- tetragonal NbTa2Hf2C5 in I4/mmm: DFT-HSE06 computed VBM–CBM gap 0.00 eV
- MgZn3Sn2SO7 in Cm, middle pair: DFT-PBEsol computed largest spacing between adjacent energy levels near the Fermi level 1.315 eV, computed highest occupied to lowest unoccupied eigenvalue gap 1.315 eV
- VPd2Au in R3m, (11-20) surface, 4.1 Å film: DFT-HSE06 (remark: doubtful: it includes the strain energy of another functional's geometry) E_surf 1.44 J/m^2
- orthorhombic ordered Si0.5Sn0.5 in Pmm2: DFT-r2SCAN lattice constant a 4.210 Å, length of lattice vector b 4.250 Å, lattice constant c 18.12 Å
- monoclinic PuRb2O2Br4 in C2/m: DFT-PBEsol density ρ 4.655 g/cm³, ⟨d_NN⟩ 2.518 Å, lattice constant a 11.97 Å, length of lattice vector b 7.664 Å, lattice constant c 6.046 Å, β (conventional cell) 99.52 deg
- Ir4Mg2CdSi in Fmm2: DFT-PBEsol density of electronic states g(E) within roughly 0.4 eV on either side of the Fermi level 0.435 states/eV per atom, E_mix (ref. Ir4Cd3Si and Ir4Mg3Si, both I4/mmm) -29.70 meV per atom
- monoclinic Zn2Pt4Sc7Zr in C2/m, closely spaced impurity pair: DFT-HSE06 density of electronic states g(E) within roughly 0.4 eV on either side of the Fermi level 0.498 states/eV per atom, energy of the pair relative to the two isolated defects 0.000 eV
- monoclinic Sn2Ni3 in C2/m, As dopant on a Sn site (6-fold site), 1-in-12 replacement: AM05 density of electronic states g(E) within roughly 0.4 eV on either side of the Fermi level 0.570 states/eV per atom
- monoclinic NiPtZr2Ge4 in Pm, Ga dopant on a Ge site (next to 2 Ni and 1 Pt), 1-in-16 replacement: optB86b-vdW (remark: doubtful: it includes the strain energy of another functional's geometry) ΔE_sub -0.12 eV
- triclinic NbBiO4: DFT-HSE06 (remark: doubtful: it includes the strain energy of another functional's geometry) ΔE_f -2.13 eV per atom
- (110) tetragonal AuPtFe2 surface in P4/mmm, 5.7 Å slab: DFT-PBEsol density of electronic states g(E) within roughly 0.2 eV on either side of the Fermi level 0.869 states/eV per atom, spin polarisation in the vicinity of the Fermi level -57.86 %, maximum site-projected spin moment 3.076 μ_B
- WNb3Se8, nanosheet: GFN1-xTB (tight binding) density of electronic states g(E) within roughly 0.4 eV on either side of the Fermi level 0.887 states/eV per atom
- monoclinic CrClBr2 in C2/m, nanosheet, 2-layer stack: rev-vdW-DF2 VBM depth below vacuum 6.41 eV
- BaIrO3 in C2/c, K substituting for Ba (10-fold site), 1 in 6: DFT-PBEsol density of electronic states g(E) within roughly 0.4 eV on either side of the Fermi level 0.608 states/eV per atom
- FeBi2SnO6 in P21/c, (010) surface, 6.0 Å film: HSE12s computed VBM–CBM gap 3.05 eV
- InGa3As2Sb2 in Fmm2: PET-MAD-S 1.6 (machine-learned potential) G_VRH 31.29 GPa, Young's modulus (Voigt–Reuss–Hill average) 78.47 GPa, max. Γ phonon freq. (computed cell) 237.9 cm⁻¹, E_mix (ref. Ga2AsSb and In2AsSb, both P-4m2) 10.48 meV per atom, Poisson's ratio (Hill) 0.254, Vickers hardness H_V from an empirical formula 4.725 GPa
- MgCd2S2Te in P3m1, (11-20) surface, 6.4 Å film: DFT-HSE06 ⟨d_NN⟩ 2.512 Å, slab thickness d between the centres of the outermost atoms 5.136 Å, closest atom–atom distance 2.385 Å
- orthorhombic SnSrS2 in Pmn21: SevenNet-l3i5 (machine-learned potential) (remark: without LO-TO splitting) highest phonon wavenumber at q = 0 (without LO–TO splitting) 216 cm⁻¹
- rhombohedral ZrSc8N6 in R-3: DFT-r2SCAN ΔE_f -1.75 eV per atom
- Nb2Rh in I4/mcm: HISS computed VBM–CBM gap 0.00 eV
- (11-20) trigonal Cu2YAs2 surface in P-3m1, 4.0 Å slab: N12 work function Φ 4.07 eV
- tetragonal GaIn5P4As2 in P-4m2, S dopant on a P site (next to 4 In), 1-in-8 replacement: DFT-PBEsol ΔE_sub 0.04 eV
- (11-20) rhombohedral Hf2PSe surface in R3m, 5.4 Å slab: DFT-r2SCAN E_surf 1.23 J/m^2
- tetragonal Pt2Si: DFT-r2SCAN C33 288.4 GPa, C44 66.39 GPa, Poisson's ratio (Hill) 0.344, longitudinal sound velocity v_l (polycrystalline) 4.722 km s⁻¹, transverse sound velocity v_t of the polycrystalline aggregate 2.302 km s⁻¹, Debye temperature (elastic) 309.1 K
- LaFI2, Bi substituting for La in a sheet, 1 in 9: DFT (LDA) (remark: doubtful: it includes the strain energy of another functional's geometry) ΔE_sub 5.37 eV
- orthorhombic PdRh2La2 in Immm: DFT-r2SCAN V/N 21.6 Å³ per atom
- TaNb2Al in P4/mmm: DFT-PBEsol density of electronic states g(E) within roughly 0.2 eV on either side of the Fermi level 0.645 states/eV per atom, G_VRH 72.16 GPa, Young's modulus (Voigt–Reuss–Hill average) 190.3 GPa, C11 254.3 GPa, C12 149.4 GPa, C13 124.0 GPa
- cubic YLaMg4 in F-43m, Hf dopant on an Y site, 1-in-8 replacement: optB88-vdW (remark: doubtful: it includes the strain energy of another functional's geometry) ΔE_sub 1.43 eV
- W2RuNi in P4/mmm, Ir substituting for Ru, 1 in 8: DFT-PBEsol density of electronic states g(E) within roughly 0.4 eV on either side of the Fermi level 0.593 states/eV per atom
- alpha-Sn in Fd-3m: optB86b-vdW density of electronic states g(E) within roughly 0.4 eV on either side of the Fermi level 0.098 states/eV per atom
- orthorhombic RhTaGe in Pnma: DFT-HSE06 computed VBM–CBM gap 0.00 eV
- 4H-Ge in P63/mmc, Br substituting for Ge (site 2 of 2), 1 in 32: BLYP computed highest occupied to lowest unoccupied eigenvalue gap 0.000 eV